Calculated properties

Within r²SCAN, Mg6Cu6Zn (space group P6/mmm) is found to have an intensity reflection coefficient at 450 nm of 80 %, an intensity reflection coefficient at 550 nm of 81 %, an intensity reflection coefficient at 633 nm of 81 % and an intensity reflection coefficient at 650 nm of 81 %.

CaLa2O2 (space group I4/mmm) was studied in r2SCAN+rVV10, where its intensity reflection coefficient at 450 nm equals 13 %, its intensity reflection coefficient at 550 nm equals 23 %, its intensity reflection coefficient at 633 nm equals 36 % and its intensity reflection coefficient at 650 nm equals 39 %.

Within r²SCAN, Ti4ZnAlO2 (space group P-6m2, #187) is found to have an intensity reflection coefficient at 450 nm of 50 %, an intensity reflection coefficient at 550 nm of 54 %, an intensity reflection coefficient at 633 nm of 57 % and an intensity reflection coefficient at 650 nm of 58 %.

Within r²SCAN, BaPd4Sn2 (space group I4/mcm, #140) is found to have an intensity reflection coefficient at 450 nm of 36 %, an intensity reflection coefficient at 550 nm of 46 %, an intensity reflection coefficient at 633 nm of 56 % and an intensity reflection coefficient at 650 nm of 57 %.

Ba4Ir3O10 (space group P21/c, #14) was studied in r²SCAN, where its intensity reflection coefficient at 450 nm equals 18 %, its intensity reflection coefficient at 550 nm equals 14 %, its intensity reflection coefficient at 633 nm equals 9 % and its intensity reflection coefficient at 650 nm equals 8 %.

Within r2SCAN+rVV10, TiTaSe4 (space group P2/m, #10) is found to have an intensity reflection coefficient at 450 nm of 22 %, an intensity reflection coefficient at 550 nm of 33 %, an intensity reflection coefficient at 633 nm of 44 % and an intensity reflection coefficient at 650 nm of 45 %.

Hf6NiSb2 (space group P-62m) was studied in r²SCAN, where its intensity reflection coefficient at 450 nm equals 47 %, its intensity reflection coefficient at 550 nm equals 49 %, its intensity reflection coefficient at 633 nm equals 53 % and its intensity reflection coefficient at 650 nm equals 55 %.

Mg2Pd9Ag (space group P4/mmm, #123) was studied in r²SCAN, where its intensity reflection coefficient at 450 nm equals 61 %, its intensity reflection coefficient at 550 nm equals 60 %, its intensity reflection coefficient at 633 nm equals 64 % and its intensity reflection coefficient at 650 nm equals 65 %.

Sc4Pd2Zn5 (space group P2/m, #10) was studied in r²SCAN, where its intensity reflection coefficient at 450 nm equals 46 %, its intensity reflection coefficient at 550 nm equals 54 %, its intensity reflection coefficient at 633 nm equals 65 % and its intensity reflection coefficient at 650 nm equals 66 %.

Within r²SCAN, TiIr (space group P4/mmm) is found to have an intensity reflection coefficient at 450 nm of 55 %, an intensity reflection coefficient at 550 nm of 55 %, an intensity reflection coefficient at 633 nm of 54 % and an intensity reflection coefficient at 650 nm of 54 %.

Sc5ZnAl4 (space group P4/mmm, #123) was studied in r²SCAN, where its intensity reflection coefficient at 450 nm equals 54 %, its intensity reflection coefficient at 550 nm equals 59 %, its intensity reflection coefficient at 633 nm equals 60 % and its intensity reflection coefficient at 650 nm equals 60 %.

Ta5Se2 (space group I4/mmm, #139) was studied in r2SCAN+rVV10, where its intensity reflection coefficient at 450 nm equals 39 %, its intensity reflection coefficient at 550 nm equals 51 %, its intensity reflection coefficient at 633 nm equals 52 % and its intensity reflection coefficient at 650 nm equals 53 %.